Calculated properties

According to vdW-DF-cx, ScInN2 in Pmma has a calculated minimum direct band gap of 1.076 eV. At the TASK level, Ga6SSe5 in P3m1 (6 GPa) shows a calculated minimum direct band gap of 2.318 eV.